First-principles data

r2SCAN predicts that RhIn5 (Pmma) has an average Bader charge of Rh of -0.95 e and an average Bader charge of In of 0.19 e.
r2SCAN gives AgIn2 (I41/amd) an average Bader charge of Ag of -0.29 e and an average Bader charge of In of 0.15 e.
r2SCAN predicts that Ba3RhZn2 (Pnma) has an average Bader charge of Ba of 1.01 e, an average Bader charge of Rh of -1.35 e and an average Bader charge of Zn of -0.83 e.
r2SCAN predicts that Ni2Cu2Zn3 (Cmmm) has an average Bader charge of Ni of -0.22 e, an average Bader charge of Cu of -0.11 e and an average Bader charge of Zn of 0.22 e.
r²SCAN+rVV10 gives SrCuScTe3 (P21/m) an average Bader charge of Sr of 1.47 e, an average Bader charge of Cu of 0.15 e, an average Bader charge of Sc of 1.70 e and an average Bader charge of Te of -1.11 e.
r2SCAN gives Rb6Ag2O (P63mc) an average Bader charge of Rb of 0.64 e, an average Bader charge of Ag of -1.14 e and an average Bader charge of O of -1.49 e.
r²SCAN+rVV10 gives C5H3ClCuN2O2 (Pc) an average Bader charge of Cu of 1.14 e, an average Bader charge of C of 0.81 e, an average Bader charge of O of -1.23 e, an average Bader charge of N of -1.30 e, an average Bader charge of H of 0.17 e and an average Bader charge of Cl of -0.64 e.
r²SCAN+rVV10 predicts that CsCmTe2 (R-3m) has an average Bader charge of Cs of 0.76 e, an average QTAIM charge on Cm of 1.67 e and an average Bader charge of Te of -1.21 e.
r2SCAN gives Nb3B2As (P63/mmc) an average Bader charge of Nb of 1.37 e, an average Bader charge of B of -1.52 e and an average Bader charge of As of -1.06 e.
r2SCAN predicts that LaAu8Zn4 (I4/mmm) has an average Bader charge of La of 1.74 e, an average Bader charge of Au of -0.48 e and an average Bader charge of Zn of 0.52 e.
r²SCAN+rVV10 gives ordered K0.5Na1.5AuBi (Pm) an average Bader charge of K of 0.73 e, an average Bader charge of Na of 0.81 e, an average Bader charge of Au of -0.68 e and an average Bader charge of Bi of -0.90 e.
r2SCAN predicts that Ta2Nb3Au (P4/mmm) has an average Bader charge of Ta of 0.00 e, an average Bader charge of Nb of 0.44 e and an average Bader charge of Au of -1.33 e.
r2SCAN predicts that Cs7Mg6F19 (C2/m) has an average Bader charge of Cs of 0.92 e, an average Bader charge of Mg of 1.79 e and an average Bader charge of F of -0.90 e.
r²SCAN+U predicts that LaVF5 (C2/c) has an average Bader charge of La of 2.38 e, an average Bader charge of V of 1.64 e and an average Bader charge of F of -0.80 e.
r2SCAN gives Sr3Ga2SbO9 (P-3m1) an average Bader charge of Sr of 1.63 e, an average Bader charge of Ga of 2.05 e, an average Bader charge of Sb of 3.11 e and an average Bader charge of O of -1.35 e.
r2SCAN gives NaSrPO4 (Pnma) an average Bader charge of Na of 0.91 e, an average Bader charge of Sr of 1.67 e, an average Bader charge of P of 3.86 e and an average Bader charge of O of -1.61 e.
r2SCAN predicts that Y2IrSi (P21/m) has an average Bader charge of Y of 1.65 e, an average Bader charge of Ir of -2.34 e and an average Bader charge of Si of -0.96 e.
r2SCAN gives La8FeGa2 (C2/m) an average Bader charge of La of 0.64 e, an average Bader charge of Fe of -1.61 e and an average Bader charge of Ga of -1.77 e.
r2SCAN gives Mg5Rh6P (Immm) an average Bader charge of Mg of 1.59 e, an average Bader charge of Rh of -1.29 e and an average Bader charge of P of -0.17 e.
r2SCAN predicts that MgAgAuAl (F-43m) has an average Bader charge of Mg of 1.63 e, an average Bader charge of Ag of -0.85 e, an average Bader charge of Au of -2.04 e and an average Bader charge of Al of 1.26 e.
r2SCAN predicts that Ta4Pt5Zn (P4/mmm) has an average Bader charge of Ta of 1.20 e, an average Bader charge of Pt of -1.07 e and an average Bader charge of Zn of 0.56 e.
r²SCAN+rVV10 predicts that AcAgMgTe3 (P21/m) has an average Bader charge of Ag of 0.03 e, an average Bader charge of Mg of 1.65 e, an average Bader charge of Ac of 1.89 e and an average Bader charge of Te of -1.19 e.
r2SCAN predicts that La2NiZn3Ge4 (P-4m2) has an average Bader charge of La of 1.51 e, an average Bader charge of Ni of -0.36 e, an average Bader charge of Zn of 0.01 e and an average Bader charge of Ge of -0.67 e.
r2SCAN gives Ca5PtGa2 (I4/mcm) an average Bader charge of Ca of 1.26 e, an average Bader charge of Pt of -2.87 e and an average Bader charge of Ga of -1.69 e.
r2SCAN predicts that Mg10Zn3Ga3 (P-62m) has an average Bader charge of Mg of 1.45 e, an average Bader charge of Zn of -2.27 e and an average Bader charge of Ga of -2.56 e.
r2SCAN predicts that V9Cr3B8 (P2/m) has an average Bader charge of V of 1.04 e, an average Bader charge of Cr of 0.27 e and an average Bader charge of B of -1.27 e.
r2SCAN predicts that Ba3Pd7Ge4 (C2/m) has an average Bader charge of Ba of 1.27 e, an average Bader charge of Pd of -0.50 e and an average Bader charge of Ge of -0.08 e.
r²SCAN+U gives Bi2NiScO6 (Pc) an average Bader charge of Bi of 2.03 e, an average Bader charge of Ni of 1.35 e, an average Bader charge of Sc of 2.08 e and an average Bader charge of O of -1.25 e.
r2SCAN predicts that Mg2Ru5GeB2 (P4/mbm) has an average Bader charge of Mg of 1.63 e, an average Bader charge of Ru of -0.56 e, an average Bader charge of Ge of 0.12 e and an average Bader charge of B of -0.29 e.
r2SCAN predicts that Cs3Pb2(CO3)3I (C2/m) has an average Bader charge of Cs of 0.90 e, an average Bader charge of Pb of 1.37 e, an average Bader charge of C of 2.32 e, an average Bader charge of O of -1.29 e and an average Bader charge of I of -0.74 e.
r²SCAN+rVV10 gives C15H13ClN4O4 (P-1) an average Bader charge of C of 0.29 e, an average Bader charge of H of 0.14 e, an average Bader charge of O of -1.05 e, an average Bader charge of N of -1.31 e and an average Bader charge of Cl of 3.29 e.
r2SCAN gives PrBiCu2O2S2 (P4mm) an average Bader charge of Pr of 2.10 e, an average Bader charge of Bi of 1.85 e, an average Bader charge of Cu of 0.45 e, an average Bader charge of O of -1.31 e and an average Bader charge of S of -1.11 e.